perovskite SrZrO3 with 1 C for Zr in 8 formula units (stress-free, space group P1, pseudocubic axes a ≤ b ≤ c) was studied in DFT (LDA) (remark: the same calculation in r2SCAN+rVV10 missed its lab check), where its ω_soft (E ∥ a) equals 242 1/cm, its soft-mode frequency ωs in the b direction equals 155 1/cm, its ω_soft (E ∥ c) equals 53 1/cm, its soft-mode fraction of the ionic dielectric tensor component ε_ion,aa equals 0.11, its ratio of the soft-mode dielectric strength to the ionic permittivity along b equals 0.12 and its soft-mode dielectric strength normalised to the sum over all polar phonons (E ∥ c) equals 0.08.
TiO2 (anatase, 16 f.u.) with Ti partially replaced by 1 Y and 1 Sb (energetically preferred among sampled configurations, mechanically free, C2 structure, axes a ≤ b of the anatase parent cell) was studied in DFT-PBEsol (remark: the same calculation in r2SCAN+rVV10 missed its lab check; the cell is polar, so this may be a frozen ferroelectric's response), where its ω_soft (E ∥ a) equals 235 1/cm, its soft-mode frequency ωs in the b direction equals 235 1/cm, its ω_soft (E ∥ c) equals 289 1/cm, its soft-mode fraction of the ionic dielectric tensor component ε_ion,aa equals 0.17, its ratio of the soft-mode dielectric strength to the ionic permittivity along b equals 0.17 and its soft-mode dielectric strength normalised to the sum over all polar phonons (E ∥ c) equals 0.13.
BaZrO3 perovskite (2 Na_Ba + 1 O vacancy per 8 f.u.) (lowest-total-energy arrangement found, relaxed lattice and positions, Pmm2, c ≥ b ≥ a in pseudocubic axes) was studied in r2SCAN+rVV10 (remark: this method missed its lab check; the cell is polar, so this may be a frozen ferroelectric's response; its force constants are noisier than usual), where its ω_soft (E ∥ a) equals 138 1/cm, its soft-mode frequency ωs in the b direction equals 134 1/cm, its ω_soft (E ∥ c) equals 135 1/cm, its soft-mode fraction of the ionic dielectric tensor component ε_ion,aa equals 0.18, its ratio of the soft-mode dielectric strength to the ionic permittivity along b equals 0.26 and its soft-mode dielectric strength normalised to the sum over all polar phonons (E ∥ c) equals 0.28.
an anatase-based superlattice with TiO2 and GeO2 layers parallel to the (100) plane (2 and 2 cation planes in turn, stress-free, space group Pmna, the ideal anatase cell's axes) was studied in DFT-PBEsol (remark: the same calculation in r2SCAN+rVV10 missed its lab check), where its ω_soft (E ∥ a) equals 283 1/cm, its soft-mode frequency ωs in the b direction equals 269 1/cm, its ω_soft (E ∥ c) equals 303 1/cm, its soft-mode fraction of the ionic dielectric tensor component ε_ion,aa equals 0.55, its ratio of the soft-mode dielectric strength to the ionic permittivity along b equals 0.52 and its soft-mode dielectric strength normalised to the sum over all polar phonons (E ∥ c) equals 0.24.
Within r2SCAN+rVV10, (Zn, La) co-substituted perovskite SrHfO3 (1 Zn on Hf sites and 2 La on Sr sites per 8 formula units) (most stable configuration found, fully relaxed, P1 symmetry, pseudocubic a ≤ b ≤ c) (remark: this method missed its lab check) is found to have an ω_soft (E ∥ a) of 133 1/cm, a soft-mode frequency ωs in the b direction of 234 1/cm, an ω_soft (E ∥ c) of 236 1/cm, a soft-mode fraction of the ionic dielectric tensor component ε_ion,aa of 0.15, a ratio of the soft-mode dielectric strength to the ionic permittivity along b of 0.14 and a soft-mode dielectric strength normalised to the sum over all polar phonons (E ∥ c) of 0.12.
perovskite SrTiO3 with 4 Ba for Sr in 8 formula units (one quasi-random cell, (111) film clamped to the lattice of SrRuO3, space group Cc, pseudocubic axes a ≤ b ≤ c) was studied in r2SCAN+rVV10 (remark: this method missed its lab check; for one orientation of the dopants; the cell is polar, so this may be a frozen ferroelectric's response; r2SCAN+rVV10 missed a lab check of how strain shifts anatase's soft mode; omits the quantum motion that keeps real SrTiO3 non-polar), where its ω_soft (E ∥ a) equals 140 1/cm, its soft-mode frequency ωs in the b direction equals 140 1/cm, its ω_soft (E ∥ c) equals 107 1/cm, its soft-mode fraction of the ionic dielectric tensor component ε_ion,aa equals 0.36, its ratio of the soft-mode dielectric strength to the ionic permittivity along b equals 0.36 and its soft-mode dielectric strength normalised to the sum over all polar phonons (E ∥ c) equals 0.21.
Within r2SCAN+rVV10, (In, Mo) co-doped rutile TiO2 with 2 In and 1 Mo on Ti sites in 16 formula units (energetically most favorable arrangement found, stress-free (P1), referred to the ideal rutile cell with a ≤ b) (remark: this method missed its lab check; the rutile cell can't hold a distortion that may lower it; undoped rutile TiO2 comes out much too soft) is found to have an ω_soft (E ∥ a) of 87 1/cm, a soft-mode frequency ωs in the b direction of 87 1/cm, an ω_soft (E ∥ c) of 76 1/cm, a soft-mode fraction of the ionic dielectric tensor component ε_ion,aa of 0.11, a ratio of the soft-mode dielectric strength to the ionic permittivity along b of 0.10 and a soft-mode dielectric strength normalised to the sum over all polar phonons (E ∥ c) of 0.35.
Within r2SCAN+rVV10, (Zn, Sb) co-doped rutile TiO2 with 2 Zn and 4 Sb on Ti sites in 12 formula units (lowest arrangement found, stress-free, space group Cmmm, the ideal rutile cell's axes a ≤ b) (remark: this method missed its lab check; undoped rutile TiO2 comes out much too soft) is found to have an ω_soft (E ∥ a) of 226 1/cm, a soft-mode frequency ωs in the b direction of 226 1/cm, an ω_soft (E ∥ c) of 152 1/cm, a soft-mode fraction of the ionic dielectric tensor component ε_ion,aa of 0.17, a ratio of the soft-mode dielectric strength to the ionic permittivity along b of 0.17 and a soft-mode dielectric strength normalised to the sum over all polar phonons (E ∥ c) of 0.40.
Within DFT (LDA), a (001)-oriented SrTiO3/CaTiO3 perovskite superlattice (3:1 layering, zero stress, Pmc21, pc axes labelled a ≤ b) (remark: the same calculation in r2SCAN+rVV10 missed its lab check; the cell is polar, so this may be a frozen ferroelectric's response; omits the quantum motion that keeps real SrTiO3 non-polar) is found to have an ω_soft (E ∥ a) of 91 1/cm, a soft-mode frequency ωs in the b direction of 91 1/cm, an ω_soft (E ∥ c) of 91 1/cm, a soft-mode fraction of the ionic dielectric tensor component ε_ion,aa of 0.13, a ratio of the soft-mode dielectric strength to the ionic permittivity along b of 0.13 and a soft-mode dielectric strength normalised to the sum over all polar phonons (E ∥ c) of 0.58.
perovskite-type BaTiO3 incorporating 1 Sc on the Ti sublattice and 1 H in the interstices per 8 formula units (most stable configuration found, fully relaxed, P1 symmetry, pseudocubic a ≤ b ≤ c) was studied in DFT-PBEsol (remark: the same calculation in r2SCAN+rVV10 missed its lab check; the cell is polar, so this may be a frozen ferroelectric's response), where its ω_soft (E ∥ a) equals 119 1/cm, its soft-mode frequency ωs in the b direction equals 144 1/cm, its ω_soft (E ∥ c) equals 159 1/cm, its soft-mode fraction of the ionic dielectric tensor component ε_ion,aa equals 0.18, its ratio of the soft-mode dielectric strength to the ionic permittivity along b equals 0.14 and its soft-mode dielectric strength normalised to the sum over all polar phonons (E ∥ c) equals 0.21.
(Nd, F) co-doped anatase TiO2 (1 Nd_Ti + 1 F_O in 16 f.u.) (energetically preferred among sampled configurations, mechanically free, P1 structure, axes a ≤ b of the anatase parent cell) was studied in DFT (LDA) (remark: the same calculation in r2SCAN+rVV10 missed its lab check; the cell is polar, so this may be a frozen ferroelectric's response), where its ω_soft (E ∥ a) equals 260 1/cm, its soft-mode frequency ωs in the b direction equals 85 1/cm, its ω_soft (E ∥ c) equals 321 1/cm, its soft-mode fraction of the ionic dielectric tensor component ε_ion,aa equals 0.43, its ratio of the soft-mode dielectric strength to the ionic permittivity along b equals 0.15 and its soft-mode dielectric strength normalised to the sum over all polar phonons (E ∥ c) equals 0.17.
a (101) superlattice of rutile TiO2 and GeO2 (3 and 1 cation planes in turn, stress-free, space group P21/c, the ideal rutile cell's axes) was studied in r2SCAN+rVV10 (remark: this method missed its lab check; undoped rutile TiO2 comes out much too soft), where its ω_soft (E ∥ a) equals 69 1/cm, its soft-mode frequency ωs in the b direction equals 119 1/cm, its ω_soft (E ∥ c) equals 69 1/cm, its soft-mode fraction of the ionic dielectric tensor component ε_ion,aa equals 0.40, its ratio of the soft-mode dielectric strength to the ionic permittivity along b equals 0.30 and its soft-mode dielectric strength normalised to the sum over all polar phonons (E ∥ c) equals 0.35.
Within DFT-PBEsol, perovskite BaTiO3 with 1 Mg and 2 Nb both substituting for Ti per 8 formula units (zero-stress geometry with Cm symmetry, lowest-energy atomic arrangement found, axes chosen so that apc ≤ bpc ≤ cpc) (remark: the same calculation in r2SCAN+rVV10 missed its lab check; the cell is polar, so this may be a frozen ferroelectric's response) is found to have an ω_soft (E ∥ a) of 95 1/cm, a soft-mode frequency ωs in the b direction of 129 1/cm, an ω_soft (E ∥ c) of 129 1/cm, a soft-mode fraction of the ionic dielectric tensor component ε_ion,aa of 0.23, a ratio of the soft-mode dielectric strength to the ionic permittivity along b of 0.17 and a soft-mode dielectric strength normalised to the sum over all polar phonons (E ∥ c) of 0.17.
Ruddlesden-Popper-type Sr4Ti3O10 with lead substituting for 2 of the strontium atoms in 2 formula units (lowest-energy configuration found, zero stress, SG P-1, ideal RP-cell axes a ≤ b) was studied in DFT (LDA) (remark: the same calculation in r2SCAN+rVV10 missed its lab check; functionals disagree on whether it's polar), where its ω_soft (E ∥ a) equals 99 1/cm, its soft-mode frequency ωs in the b direction equals 67 1/cm, its ω_soft (E ∥ c) equals 72 1/cm, its soft-mode fraction of the ionic dielectric tensor component ε_ion,aa equals 0.70, its ratio of the soft-mode dielectric strength to the ionic permittivity along b equals 0.12 and its soft-mode dielectric strength normalised to the sum over all polar phonons (E ∥ c) equals 0.19.
Within r2SCAN+rVV10, perovskite KTaO3 ((110) film at +2% biaxial strain, space group Cmm2, pseudocubic axes a ≤ b) (remark: this method missed its lab check; the cell is polar, so this may be a frozen ferroelectric's response; r2SCAN+rVV10 missed a lab check of how strain shifts anatase's soft mode; the soft mode is very sensitive to the pseudopotentials) is found to have an ω_soft (E ∥ a) of 82 1/cm, a soft-mode frequency ωs in the b direction of 82 1/cm, an ω_soft (E ∥ c) of 216 1/cm, a soft-mode fraction of the ionic dielectric tensor component ε_ion,aa of 0.60, a ratio of the soft-mode dielectric strength to the ionic permittivity along b of 0.60 and a soft-mode dielectric strength normalised to the sum over all polar phonons (E ∥ c) of 0.89.
perovskite BaTiO3 with 3 Nd for Ba and 3 Al for Ti in 8 formula units (one quasi-random cell, stress-free, space group P1, pseudocubic axes a ≤ b ≤ c) was studied in DFT-PBEsol (remark: the same calculation in r2SCAN+rVV10 missed its lab check; the cell is polar, so this may be a frozen ferroelectric's response), where its ω_soft (E ∥ a) equals 147 1/cm, its soft-mode frequency ωs in the b direction equals 47 1/cm, its ω_soft (E ∥ c) equals 63 1/cm, its soft-mode fraction of the ionic dielectric tensor component ε_ion,aa equals 0.24, its ratio of the soft-mode dielectric strength to the ionic permittivity along b equals 0.85 and its soft-mode dielectric strength normalised to the sum over all polar phonons (E ∥ c) equals 0.17.